Calculations on an O atom (neighbours Ga at 1.87 Å (which has 4 O), Ga at 1.97 Å (4 O), In at 2.27 Å (5 O), In at 2.47 Å (6 O); 1.48 Å from the defect) at an O vacancy (charge +2; the missing O was bonded to 3 Ga; nearest metals Ga at 1.6 Å, Ga at 2.0 Å, Ga at 2.1 Å, In at 2.9 Å and Ga at 3.6 Å) in In-Ga-O in the amorphous phase (In:Ga at. ratio 1:5) (broadened by 1 eV, energy scale aligned to the experimental peak of ZnO) with LAK with a full core hole on r2SCAN geometries (remark: such values missed their lab check; a learned potential made the glass) yield an onset of the O K-edge absorption (where the cross-section reaches 0.25 Mb) of 532.47 eV, a centroid of the O K-edge absorption (over 528 to 548 eV) of 538.39 eV, a peak energy of the O K-edge absorption (1st of 3 peaks) of 534.0 eV, a peak energy of the O K-edge absorption (2nd of 3 peaks) of 537.0 eV and a peak energy of the O K-edge absorption (3rd of 3 peaks) of 541.8 eV.

Calculations on an O atom (neighbours Ga at 1.84 Å (which has 4 O), Zn at 1.94 Å (4 O), In at 2.12 Å (5 O)) in InGaZnO4 (amorphous, low density, 4.75 g/cm³) (sample 8, generated by quenching, no defect introduced, smeared by 1 eV, energy axis anchored to the peak position measured for ZnO) with r2SCAN with half a core hole (remark: such values missed their lab check; a learned potential made the glass) yield an onset of the O K-edge absorption (where the cross-section reaches 0.25 Mb) of 531.91 eV, a centroid of the O K-edge absorption (over 528 to 548 eV) of 538.93 eV, a peak energy of the O K-edge absorption (1st of 2 peaks) of 533.4 eV and a peak energy of the O K-edge absorption (2nd of 2 peaks) of 538.1 eV.

With r2SCAN with a full core hole, we obtain for an O atom (of a hydroxyl; neighbours Zn at 1.94 Å (which has 4 O), Zn at 2.05 Å (4 O), Zn at 2.07 Å (4 O); H at 1.003 Å; 1.0 Å from the defect) at interstitial H (charge +1; as a hydroxyl; nearest metals Zn at 2.4 Å, Zn at 2.4 Å, Zn at 2.6 Å, Zn at 2.8 Å and Zn at 2.8 Å) in amorphous Ga-Zn oxide (Ga:Zn = 1:5) (1 eV broadening, energy scale calibrated to ZnO's measured peak) (remark: such values missed their lab check; a learned potential made the glass; includes a lasting rearrangement of the glass) an onset of the O K-edge absorption (where the cross-section reaches 0.25 Mb) of 533.85 eV, a centroid of the O K-edge absorption (over 528 to 548 eV) of 539.53 eV and a peak energy of the O K-edge absorption (the only peak) of 539.2 eV.